Within r²SCAN, Al5Nb [No. 129] is found to have a net moment of 0.0 μB per atom. wurtzite CdS [No. 186] was studied in GGA-PBE, where its net moment equals 0.0 μB per atom.